First-principles data

Calculations on the reaction O-H* + Ru(C6H6)(chd) → O-Ru(C6H6)(chd·H)* (Ru(C6H6)(chd) = (benzene)(1,3-cyclohexadiene)ruthenium) at a full inhibitor layer of acetic acid (bound by AcOH + OH* → C2H3O2* + H2O; 3.4 per nm²), less one molecule per cell, on amorphous SiO2 with 4.1 OH/nm² (in-plane cell area 1.45 nm²) with HSE06-D3(BJ)//r2SCAN+rVV10 (remark: not checked against measurements; a spectator ligand has slipped on or left its metal; an unconfirmed saddle; one patch of a glass that a learned potential made; the slab has a lower form) yield a ΔE‡ relative to the separated reactants of 1.00 eV, a reaction barrier from the adsorbed state of 1.80 eV and an E_TS(inhibited) − E_TS(uninhibited), each at its best site of 1.33 eV.
Calculations on the reaction N-H* + Ru(EtCp)(dmpd) → N-Ru(dmpd)* + EtCpH (Ru(EtCp)(dmpd) = (2,4-dimethylpentadienyl)(ethylcyclopentadienyl)ruthenium) at a full inhibitor layer of acetylacetone (enol) (bound by Hacac + NH2* → C5H7O2* + NH3; 3.4 per nm²), less one molecule per cell, on a-Si3N4 with 4.3 NH2/nm² and 4.3 NH/nm² (in-plane cell area 1.16 nm²) with r2SCAN+rVV10 (remark: not checked against measurements; a spectator ligand has slipped on or left its metal; its edge-sharing tetrahedra may be unusually reactive; one patch of a glass that a learned potential made; the slab has a lower form) yield a ΔE‡ relative to the separated reactants of 2.64 eV, an E_TS(inhibited) − E_TS(uninhibited), each at its best site of 1.54 eV and a reaction energy from the separated reactants to the adsorbed products of 1.93 eV.
Calculations on the reaction Ru(tmm)(CO)3 → Ru(tmm)(CO)3* (between the inhibitors; Ru(tmm)(CO)3 = tricarbonyl(trimethylenemethane)ruthenium) at a full inhibitor layer of (dimethylamino)trimethylsilane (bound by SiMe3(NMe2) → SiC5H14N* + ½ H2; 1.9 per nm²) on bare Ru(0001) surface (in-plane cell area 1.57 nm²) with r2SCAN+rVV10 (remark: not checked against measurements; the inhibitors move aside, over an unknown barrier; the top may be a constrained point on the way into the layer) yield a ΔE‡ relative to the separated reactants of 0.78 eV and a reaction barrier from the adsorbed state of 0.91 eV.
With r2SCAN+rVV10, we obtain for the reaction AlEt3 → AlEt2* + Et* (AlEt3 = triethylaluminium) at a full inhibitor layer of (dimethylamino)trimethylsilane (bound by SiMe3(NMe2) → SiC5H14N* + ½ H2; 2.0 per nm²), less one molecule per cell, on bare W(110) surface (in-plane cell area 1.48 nm²) (remark: not checked against measurements) a ΔE‡ relative to the separated reactants of -2.37 eV, a reaction barrier from the adsorbed state of 0.23 eV, an E_TS(inhibited) − E_TS(uninhibited), each at its best site of 0.34 eV and a reaction energy from the separated reactants to the adsorbed products of -2.55 eV.